Computed values

formula	space group	method	enthalpy of formation [eV per atom]
Hf3Zn5	Pmmm	PBEsol	-0.18
FeCoSe3	Cmc2_1	PET-OMat-S (machine-learned potential)	-0.28